We ran r²SCAN on tetragonal Ti2PtAl [P4/mmm, no. 123] and found that its lowest ω_opt(Γ) (< 0 if imaginary) is 123.6 cm^-1.